DFT results

cubic gallium arsenide, hydrogen in an interstitial position ($\mathrm{H_{i}}$), 0 charge state, S = 1/2, near-C3v symmetry
functional: DD-PBE0 on HSE06 geometries
remark: this charge is never the stable one
net spin on all the As atoms: 0.55 electrons
net spin on all the Ga atoms: 0.32 electrons
net spin on all the H atoms: 0.13 electrons